First-principles data

Q: What does PBE0 give for AlGaHgS$_{3}$Se in P1?
A: The computed band gap is 3.25 eV.

Q: What does PBEsol give for HfSnSi$_{2}$O$_{7}$ in C2?
A: The bulk modulus is 123 GPa.

Task: estimate the PBEsol result for In$_{3}$B$_{3}$AlAs$_{7}$ in R3m.
Answer: energy of formation 0.17 eV per atom

Task: estimate the Stillinger-Weber (force field) result for ZnCd4S2Se3 in R3m (-1% biaxial strain in the (0001) plane) (remark: without LO-TO splitting).
Answer: top optical phonon 414 cm⁻¹

Q: What does PBEsol give for Rb2CaMgAs2 in P-4m2 (remark: doubtful)?
A: The hole mass (harmonic mean over directions) is 1.743 m_e.

Q: What does r²SCAN give for Ga$_{3}$CoY$_{2}$ in Cm (at the lattice parameters of Y$_{2}$CoSn$_{3}$)?
A: The computed band gap is 0.00 eV.

Task: estimate the HSE06 result for LiAgIn2SeS3 in P1.
Answer: computed band gap 2.23 eV

Q: What does r²SCAN give for SrTl in Pm-3m?
A: The density of states within about 0.2 eV of the Fermi level is 0.525 states/eV per atom and the mean Fermi velocity is 8.717 10⁵ m/s.

Q: What does PBEsol give for Ga$_{4}$Ti$_{2}$Sc in I4/mmm?
A: The energy of formation is -0.58 eV per atom.

Q: What does LDA give for MnAgZnIn in P4mm (remark: doubtful: it relaxed to a cell whose proportions differ from the given one's by over 8%)?
A: The energy of formation is 0.12 eV per atom.

Q: What does r²SCAN+rVV10 give for PbP$_{2}$Te$_{4}$ in R-3m (remark: without LO-TO splitting)?
A: The top optical phonon is 275 cm⁻¹.

Task: estimate the PBEsol result for Pt$_{3}$La$_{4}$O$_{8}$ in I4/mmm.
Answer: computed band gap 0.00 eV

Task: estimate the MACE-MPA-0 (machine-learned potential) result for GaCuPdLa in R3m.
Answer: lowest optical phonon at the zone centre (negative if imaginary) 63.11 cm⁻¹

Q: What does r²SCAN give for AuRbSe$_{2}$O$_{8}$ in P-1?
A: The lattice constant a is 4.341 Å, the lattice constant b is 5.238 Å, the lattice constant c is 9.198 Å, the density is 4.864 g/cm³ and the mean distance to the nearest neighbour is 1.788 Å.

Task: estimate the r²SCAN result for AuKCsAs in P2$_{1}$/m (external pressure of 2 GPa) (remark: without LO-TO splitting).
Answer: top optical phonon 218 cm⁻¹

Task: estimate the r²SCAN+D3(BJ) result for ordered BCl$_{1.5}$I$_{1.5}$ in Pm.
Answer: energy of formation -0.74 eV per atom

Task: estimate the WC result for orthorhombic ruthenium diboride.
Answer: density of states within about 0.2 eV of the Fermi level 0.213 states/eV per atom

Q: What does PET-OMat-S (machine-learned potential) give for CuRu$_{2}$Y$_{3}$ in P4/mmm (remark: without LO-TO splitting)?
A: The top optical phonon is 200 cm⁻¹.

Q: What does r²SCAN+SOC give for CuAgLaSr in F-43m?
A: The energy of formation is -0.12 eV per atom.

Q: What does HSEsol give for Ti$_{4}$GeC$_{2}$S in P-6m2 (at the lattice parameters of Hf$_{4}$GeC$_{2}$S)?
A: The density of states within about 0.2 eV of the Fermi level is 0.403 states/eV per atom.

Q: What does HSE06 give for cristobalite-type aluminium phosphate in I-4?
A: The computed band gap is 7.53 eV.
Experiment gives AlPO4 (phase not stated) an optical gap of 8.1 eV.

Task: estimate the HSE06 result for ordered LuGaPSb$_{0.5}$As$_{0.5}$ in P2 (at the lattice parameters of In$_{2}$Ga$_{2}$P$_{2}$SbAs).
Answer: computed smallest direct gap 1.227 eV

Q: What does vdW-DF3-opt2 give for W$_{3}$V$_{2}$Ti$_{2}$ in R-3m?
A: The density of states within about 0.2 eV of the Fermi level is 1.419 states/eV per atom.

Task: estimate the HSE06 result for ZnSe in Fm-3m.
Answer: computed band gap 0.00 eV
When ZnSe (F-43m) is measured, the band gap is 2.7 eV (p-type).

Task: estimate the rMS-RPBEl result for LaBa$_{3}$ in Fm-3m.
Answer: energy of formation 0.18 eV per atom

Q: What does r²SCAN give for Al$_{2}$Rh$_{2}$Y in Fmmm?
A: The lattice constant a is 6.017 Å, the lattice constant b is 6.020 Å, the lattice constant c is 9.844 Å, the density is 6.495 g/cm³, the mean distance to the nearest neighbour is 2.583 Å and the mean distance from Al to its 5 nearest neighbours is 2.460 Å.

Task: estimate the PBEsol result for LaCo2BSi in I4mm.
Answer: volume 14.4 Å³ per atom

Task: estimate the HSE06 result for Li5CuO4 in C2/m (-0.5% biaxial strain in the (100) plane).
Answer: computed smallest direct gap 3.177 eV, energy relative to the unstrained cell 0.259 meV/atom and mean in-plane stress, positive in tension -0.887 GPa

Task: estimate the PBEsol result for ordered CsO$_{4}$I$_{0.5}$Br$_{0.5}$ in I-4m2.
Answer: highest zone-centre vibration of the computed cell 868.1 cm⁻¹

Q: What does DD-PBE0 give for ScGaTe3 in Cmc21?
A: The computed band gap is 0.76 eV.

Q: What does r²SCAN give for MgSnTe2 in R-3m?
A: The density of states within about 0.2 eV of the Fermi level is 0.014 states/eV per atom.

Task: estimate the r²SCAN+rVV10 result for BiSb$_{3}$STe$_{5}$ in Pm.
Answer: volume 32.1 Å³ per atom